r2SCAN + SOC gives holes in LaMg3Sb3 (space group R-3) (remark: The undoped crystal's own electrons and holes change the coefficient by 10 μV/K or more up to 10¹⁸ per cm³ at 900 K, and the second set's often at heavier doping and lower temperature too. Those values hang on the gap, and on giving electrons and holes the same relaxation time. r2SCAN usually makes a gap too narrow. HSE06 gives these bands a gap of 0.97 eV) a S at carrier concentration 1e+18 cm⁻³ and T = 900 K of 412 μV/K, a S at carrier concentration 1e+19 cm⁻³ and T = 900 K of 378 μV/K, a S at carrier concentration 1e+20 cm⁻³ and T = 900 K of 203 μV/K and a S at carrier concentration 1e+21 cm⁻³ and T = 900 K of 72 μV/K.

HSE06 + SOC gives holes in ε-HfH2 (space group I4/mmm) a S at carrier concentration 1e+18 cm⁻³ and T = 900 K of -17 μV/K, a S at carrier concentration 1e+19 cm⁻³ and T = 900 K of -17 μV/K, a S at carrier concentration 1e+20 cm⁻³ and T = 900 K of -17 μV/K and a S at carrier concentration 1e+21 cm⁻³ and T = 900 K of -13 μV/K.

r2SCAN + SOC gives conduction-band electrons in NaNiIO<sub>6</sub> (space group P312) a S at carrier concentration 1e+18 cm⁻³ and T = 900 K of -831 μV/K, a S at carrier concentration 1e+19 cm⁻³ and T = 900 K of -636 μV/K, a S at carrier concentration 1e+20 cm⁻³ and T = 900 K of -437 μV/K and a S at carrier concentration 1e+21 cm⁻³ and T = 900 K of -239 μV/K.

HSE06 + SOC gives holes in the valence band of LuMoO<sub>4</sub>Cl (space group P-1) a S at carrier concentration 1e+18 cm⁻³ and T = 900 K of 768 μV/K, a S at carrier concentration 1e+19 cm⁻³ and T = 900 K of 570 μV/K, a S at carrier concentration 1e+20 cm⁻³ and T = 900 K of 370 μV/K and a S at carrier concentration 1e+21 cm⁻³ and T = 900 K of 166 μV/K.

HSE06 + SOC predicts that holes in the valence band of orthorhombic bismuth triborate has a S at carrier concentration 1e+18 cm⁻³ and T = 900 K of 807 μV/K, a S at carrier concentration 1e+19 cm⁻³ and T = 900 K of 609 μV/K, a S at carrier concentration 1e+20 cm⁻³ and T = 900 K of 411 μV/K and a S at carrier concentration 1e+21 cm⁻³ and T = 900 K of 215 μV/K.

HSE predicts that conduction-band electrons in HoAl<sub>3</sub>(BO<sub>3</sub>)<sub>4</sub> (holmium aluminum borate) (space group R32) has a S at carrier concentration 1e+18 cm⁻³ and T = 900 K of -772 μV/K, a S at carrier concentration 1e+19 cm⁻³ and T = 900 K of -573 μV/K, a S at carrier concentration 1e+20 cm⁻³ and T = 900 K of -375 μV/K and a S at carrier concentration 1e+21 cm⁻³ and T = 900 K of -174 μV/K.

HSE06 + SOC predicts that conduction-band electrons in cubic perovskite potassium zinc fluoride has a S at carrier concentration 1e+18 cm⁻³ and T = 900 K of -536 μV/K, a S at carrier concentration 1e+19 cm⁻³ and T = 900 K of -340 μV/K and a S at carrier concentration 1e+20 cm⁻³ and T = 900 K of -157 μV/K.

r2SCAN + SOC predicts that conduction-band electrons in Pb<sub>4</sub>Zr<sub>3</sub>TiO<sub>12</sub> (PZT 75/25) (space group Pm) has a S at carrier concentration 1e+18 cm⁻³ and T = 900 K of -713 μV/K, a S at carrier concentration 1e+19 cm⁻³ and T = 900 K of -516 μV/K, a S at carrier concentration 1e+20 cm⁻³ and T = 900 K of -324 μV/K and a S at carrier concentration 1e+21 cm⁻³ and T = 900 K of -152 μV/K.

r2SCAN + SOC predicts that electrons in CsBrF6 (space group R-3) (remark: The electrons are so heavy that they may hop rather than move in bands, which the calculation assumes) has a S at carrier concentration 1e+18 cm⁻³ and T = 900 K of -819 μV/K, a S at carrier concentration 1e+19 cm⁻³ and T = 900 K of -620 μV/K, a S at carrier concentration 1e+20 cm⁻³ and T = 900 K of -422 μV/K and a S at carrier concentration 1e+21 cm⁻³ and T = 900 K of -219 μV/K.

HSE06 + SOC gives holes in the valence band of Cd<sub>3</sub>Te<sub>2</sub>S (space group P3m1) a S at carrier concentration 1e+18 cm⁻³ and T = 900 K of 389 μV/K, a S at carrier concentration 1e+19 cm⁻³ and T = 900 K of 339 μV/K, a S at carrier concentration 1e+20 cm⁻³ and T = 900 K of 159 μV/K and a S at carrier concentration 1e+21 cm⁻³ and T = 900 K of 83 μV/K.

r2SCAN + SOC predicts that electrons in CaO2 (space group I4/mmm) has a S at carrier concentration 1e+18 cm⁻³ and T = 900 K of -852 μV/K, a S at carrier concentration 1e+19 cm⁻³ and T = 900 K of -654 μV/K, a S at carrier concentration 1e+20 cm⁻³ and T = 900 K of -456 μV/K and a S at carrier concentration 1e+21 cm⁻³ and T = 900 K of -268 μV/K.

r2SCAN + SOC gives electrons in Sr3Lu4O9 (space group R32) a S at carrier concentration 1e+18 cm⁻³ and T = 900 K of -544 μV/K, a S at carrier concentration 1e+19 cm⁻³ and T = 900 K of -347 μV/K, a S at carrier concentration 1e+20 cm⁻³ and T = 900 K of -163 μV/K and a S at carrier concentration 1e+21 cm⁻³ and T = 900 K of -23 μV/K.

r2SCAN + SOC predicts that holes in half-Heusler ScNiSb (space group F-43m) (remark: The undoped crystal's own electrons and holes change the coefficient by 10 μV/K or more up to 10¹⁹ per cm³ at 600 K and up to 10²⁰ at 900 K, and the second set's often at heavier doping and lower temperature too. Those values hang on the gap, and on giving electrons and holes the same relaxation time. HSE06 gives these bands a gap of 0.35 eV) has a S at carrier concentration 1e+18 cm⁻³ and T = 900 K of 34 μV/K, a S at carrier concentration 1e+19 cm⁻³ and T = 900 K of 74 μV/K, a S at carrier concentration 1e+20 cm⁻³ and T = 900 K of 220 μV/K and a S at carrier concentration 1e+21 cm⁻³ and T = 900 K of 107 μV/K.

r2SCAN + SOC predicts that holes in BaTa2O3(PO4)2 (space group R-3m) has a S at carrier concentration 1e+18 cm⁻³ and T = 900 K of 823 μV/K, a S at carrier concentration 1e+19 cm⁻³ and T = 900 K of 625 μV/K, a S at carrier concentration 1e+20 cm⁻³ and T = 900 K of 426 μV/K and a S at carrier concentration 1e+21 cm⁻³ and T = 900 K of 227 μV/K.

HSE06 + SOC gives conduction-band electrons in LaY<sub>3</sub>O<sub>6</sub> (space group C2) a S at carrier concentration 1e+18 cm⁻³ and T = 900 K of -564 μV/K, a S at carrier concentration 1e+19 cm⁻³ and T = 900 K of -367 μV/K, a S at carrier concentration 1e+20 cm⁻³ and T = 900 K of -180 μV/K and a S at carrier concentration 1e+21 cm⁻³ and T = 900 K of -26 μV/K.

HSE06 + SOC predicts that holes in Sr2GaGeP (space group P21/m) has a S at carrier concentration 1e+18 cm⁻³ and T = 900 K of 106 μV/K, a S at carrier concentration 1e+19 cm⁻³ and T = 900 K of 195 μV/K, a S at carrier concentration 1e+20 cm⁻³ and T = 900 K of 152 μV/K and a S at carrier concentration 1e+21 cm⁻³ and T = 900 K of 32 μV/K.

HSE06 + SOC predicts that holes in the valence band of ordered Na<sub>0.5</sub>Li<sub>2.5</sub>Sn<sub>2</sub> (space group R3m) has a S at carrier concentration 1e+18 cm⁻³ and T = 900 K of -21 μV/K, a S at carrier concentration 1e+19 cm⁻³ and T = 900 K of -21 μV/K, a S at carrier concentration 1e+20 cm⁻³ and T = 900 K of -21 μV/K and a S at carrier concentration 1e+21 cm⁻³ and T = 900 K of -16 μV/K.

HSE06 + SOC gives conduction-band electrons in CaMgGe (space group Pnma) a S at carrier concentration 1e+18 cm⁻³ and T = 900 K of -39 μV/K, a S at carrier concentration 1e+19 cm⁻³ and T = 900 K of -124 μV/K, a S at carrier concentration 1e+20 cm⁻³ and T = 900 K of -269 μV/K and a S at carrier concentration 1e+21 cm⁻³ and T = 900 K of -127 μV/K.

r2SCAN + SOC gives holes in the valence band of K<sub>2</sub>NaAlP<sub>2</sub> (space group Ibam) a S at carrier concentration 1e+18 cm⁻³ and T = 900 K of 751 μV/K, a S at carrier concentration 1e+19 cm⁻³ and T = 900 K of 553 μV/K, a S at carrier concentration 1e+20 cm⁻³ and T = 900 K of 355 μV/K and a S at carrier concentration 1e+21 cm⁻³ and T = 900 K of 165 μV/K.

HSE06 + SOC gives electrons in Ba2Nb6O15(TeO3)2 (space group C2/m) a S at carrier concentration 1e+18 cm⁻³ and T = 900 K of -769 μV/K, a S at carrier concentration 1e+19 cm⁻³ and T = 900 K of -570 μV/K, a S at carrier concentration 1e+20 cm⁻³ and T = 900 K of -372 μV/K and a S at carrier concentration 1e+21 cm⁻³ and T = 900 K of -177 μV/K.

HSE06 + SOC predicts that conduction-band electrons in SnS<sub>2</sub> (tin disulfide) (space group R-3m) has a S at carrier concentration 1e+18 cm⁻³ and T = 900 K of -685 μV/K, a S at carrier concentration 1e+19 cm⁻³ and T = 900 K of -487 μV/K, a S at carrier concentration 1e+20 cm⁻³ and T = 900 K of -292 μV/K and a S at carrier concentration 1e+21 cm⁻³ and T = 900 K of -117 μV/K.

HSE06 + SOC predicts that conduction-band electrons in Y<sub>4</sub>Zr<sub>3</sub>O<sub>12</sub> (space group P-1) has a S at carrier concentration 1e+18 cm⁻³ and T = 900 K of -727 μV/K, a S at carrier concentration 1e+19 cm⁻³ and T = 900 K of -529 μV/K, a S at carrier concentration 1e+20 cm⁻³ and T = 900 K of -332 μV/K and a S at carrier concentration 1e+21 cm⁻³ and T = 900 K of -142 μV/K.

HSE06 + SOC predicts that conduction-band electrons in hexagonal perovskite rubidium magnesium hydride has a S at carrier concentration 1e+18 cm⁻³ and T = 900 K of -513 μV/K, a S at carrier concentration 1e+19 cm⁻³ and T = 900 K of -317 μV/K and a S at carrier concentration 1e+20 cm⁻³ and T = 900 K of -137 μV/K.

r2SCAN + SOC gives holes in the valence band of cubic cesium strontium chloride (space group Pm-3m) a S at carrier concentration 1e+18 cm⁻³ and T = 900 K of 849 μV/K, a S at carrier concentration 1e+19 cm⁻³ and T = 900 K of 650 μV/K, a S at carrier concentration 1e+20 cm⁻³ and T = 900 K of 452 μV/K and a S at carrier concentration 1e+21 cm⁻³ and T = 900 K of 254 μV/K.

r2SCAN + SOC gives electrons in Sr5Sn3 (space group I4/mcm) (remark: The undoped crystal's own electrons and holes change the coefficient by 10 μV/K or more up to 10²⁰ per cm³ at 300 K, up to 10²⁰ at 600 K and up to 10²⁰ at 900 K, and the second set's often at heavier doping and lower temperature too. Those values hang on the overlap, and on giving electrons and holes the same relaxation time. r2SCAN can close a real gap. HSE06 gives these bands no gap) a S at carrier concentration 1e+18 cm⁻³ and T = 900 K of -66 μV/K, a S at carrier concentration 1e+19 cm⁻³ and T = 900 K of -67 μV/K, a S at carrier concentration 1e+20 cm⁻³ and T = 900 K of -72 μV/K and a S at carrier concentration 1e+21 cm⁻³ and T = 900 K of -68 μV/K.

HSE06 + SOC predicts that holes in RbOH (space group Cmc21) has a S at carrier concentration 1e+18 cm⁻³ and T = 900 K of 856 μV/K, a S at carrier concentration 1e+19 cm⁻³ and T = 900 K of 658 μV/K, a S at carrier concentration 1e+20 cm⁻³ and T = 900 K of 460 μV/K and a S at carrier concentration 1e+21 cm⁻³ and T = 900 K of 271 μV/K.

r2SCAN + SOC predicts that holes in the valence band of scheelite zirconium germanate has a S at carrier concentration 1e+18 cm⁻³ and T = 900 K of 882 μV/K, a S at carrier concentration 1e+19 cm⁻³ and T = 900 K of 683 μV/K, a S at carrier concentration 1e+20 cm⁻³ and T = 900 K of 485 μV/K and a S at carrier concentration 1e+21 cm⁻³ and T = 900 K of 288 μV/K.

HSE06 + SOC gives holes in the valence band of melilite-type Sr<sub>2</sub>MgGe<sub>2</sub>O<sub>7</sub> (remark: The holes are so heavy that they may hop rather than move in bands, which the calculation assumes) a S at carrier concentration 1e+18 cm⁻³ and T = 900 K of 897 μV/K, a S at carrier concentration 1e+19 cm⁻³ and T = 900 K of 699 μV/K, a S at carrier concentration 1e+20 cm⁻³ and T = 900 K of 500 μV/K and a S at carrier concentration 1e+21 cm⁻³ and T = 900 K of 301 μV/K.

HSE06 + SOC predicts that electrons in galena (PbS) (space group Fm-3m) has a S at carrier concentration 1e+18 cm⁻³ and T = 900 K of -37 μV/K, a S at carrier concentration 1e+19 cm⁻³ and T = 900 K of -222 μV/K and a S at carrier concentration 1e+20 cm⁻³ and T = 900 K of -148 μV/K.

r2SCAN + SOC predicts that conduction-band electrons in Sr<sub>3</sub>P<sub>4</sub> (space group Fdd2) (remark: The undoped crystal's own electrons and holes change the coefficient by 10 μV/K or more up to 10¹⁸ per cm³ at 900 K, and the second set's often at heavier doping and lower temperature too. Those values hang on the gap, and on giving electrons and holes the same relaxation time. r2SCAN usually makes a gap too narrow. HSE06 gives these bands a gap of 1.49 eV) has a S at carrier concentration 1e+18 cm⁻³ and T = 900 K of -602 μV/K, a S at carrier concentration 1e+19 cm⁻³ and T = 900 K of -493 μV/K, a S at carrier concentration 1e+20 cm⁻³ and T = 900 K of -300 μV/K and a S at carrier concentration 1e+21 cm⁻³ and T = 900 K of -120 μV/K.

HSE06 + SOC predicts that conduction-band electrons in WSeS (tungsten sulfoselenide) (space group P-3m1) has a S at carrier concentration 1e+18 cm⁻³ and T = 900 K of -723 μV/K, a S at carrier concentration 1e+19 cm⁻³ and T = 900 K of -527 μV/K, a S at carrier concentration 1e+20 cm⁻³ and T = 900 K of -331 μV/K and a S at carrier concentration 1e+21 cm⁻³ and T = 900 K of -155 μV/K.

r2SCAN + SOC gives conduction-band electrons in SnC<sub>2</sub>O<sub>4</sub> (tin(II) oxalate) (space group C2/c) (remark: The electrons are so heavy that they may hop rather than move in bands, which the calculation assumes) a S at carrier concentration 1e+18 cm⁻³ and T = 900 K of -829 μV/K, a S at carrier concentration 1e+19 cm⁻³ and T = 900 K of -630 μV/K, a S at carrier concentration 1e+20 cm⁻³ and T = 900 K of -432 μV/K and a S at carrier concentration 1e+21 cm⁻³ and T = 900 K of -232 μV/K.